Calculated properties

1. K2MgZnAu2Se4 [C222]: r2SCAN average electron effective mass 0.43 m_e
2. rhombohedral AgCuF₆ [R-3]: r2SCAN+D4 ΔHf -1.42 eV/atom
3. tetragonal Rb₂TeO₂F₄ [I4/m], -1.6% axial strain in the [001] direction: r2SCAN atomic volume 19.0 Å³/atom
4. cubic MgZn₃Se₄ [P-43m]: LDA (remark: without LO-TO splitting) maximum zone-center phonon frequency (no LO-TO splitting) 307 1/cm
5. monoclinic K₂Tl₃InBr₆ [C2]: PBEsol (remark: doubtful) hole effective mass mh* harmonically averaged over directions 0.689 m_e
6. BaLuPd2Ga2 [P-3m1]: PBEsol mean density of states in a window of roughly ±0.2 eV centred on EF 0.669 states/eV per atom, G_VRH 19.06 GPa, E_Hill 52.19 GPa, c11 120.9 GPa, c12 65.34 GPa, c13 45.05 GPa
7. tetragonal LuSi₂NbO₈ [I-4]: PBEsol bulk modulus 230 GPa
8. Rb3TlSi2Se6 [P1]: HSE06 calculated Eg 2.98 eV
9. hexagonal YHf₂Al₆ [P6/mmm]: HISS (remark: without LO-TO splitting) maximum zone-center phonon frequency (no LO-TO splitting) 442 1/cm
10. monoclinic CsTlIn₂I₄ [P2/m], -0.5% axial strain in the [010] direction: r2SCAN maximum first-shell bond length around indium 3.599 Å, mean transverse strain ε_trans 0.201 %
11. tetragonal Hf₂N₂O [I4/mmm]: LDA atomic volume 16.8 Å³/atom
12. rhombohedral SrHfP₂ [R-3m]: PBEsol lowest zone-center optical phonon frequency (negative if imaginary) 107.3 1/cm, phonon-induced electrical resistivity parallel to the basal plane at room temperature 29.55 micro-ohm cm, e-ph resistivity at room temperature (I ∥ c) 38.20 micro-ohm cm, electron-phonon mass enhancement parameter λ 0.175, mean free path le of conduction electrons at room temperature 15.07 nm
13. tetragonal Y₃Ni₂Au [P4/mmm]: LDA (remark: doubtful: it includes the strain energy of another functional's geometry) ΔHf -0.50 eV/atom
14. trigonal CsNaCdS₂ [P3m1]: WC average electron effective mass 0.20 m_e
15. cubic TaNbV₄ [F-43m]: vdW-DF3-opt2 atomic volume 14.8 Å³/atom
16. VInF3 [Pm-3m], -2% biaxial strain in the (111) plane: PBEsol+U magnetic moment per atom 0.00 μB per atom
17. cubic NaCa₄B₃N₆ [Im-3m]: PBEsol ΔHf -1.15 eV/atom
18. orthorhombic BaTlSb [Cmc2₁]: HISS+SOC calculated Eg 0.92 eV
19. Li2NiO2 [R-3m]: PBEsol+DMFT largest lasting magnetic moment of any d shell in the paramagnetic regime 1.879 μ_B, maximum short-time (τ = 0) d-shell moment 1.910 μ_B
20. orthorhombic Ag₈CuNi [Cmmm], -1.5% (001) biaxial strain: PET-OMAD-S (machine-learned potential) (remark: without LO-TO splitting) maximum zone-center phonon frequency (no LO-TO splitting) 215 1/cm
21. cubic FrCsTiCl₆ [F-43m]: DD-r2SCANH calculated minimum vertical band gap 5.337 eV
22. orthorhombic PtRh [Pmmn]: WC mean density of states in a window of roughly ±0.2 eV centred on EF 1.689 states/eV per atom
23. monoclinic Ga₃BNP₃ [Cm]: PBEsol calculated Eg 0.00 eV
24. cubic FeMo₂Mn [F-43m]: MACE-MPA-0 (machine-learned potential) atomic volume 14.0 Å³/atom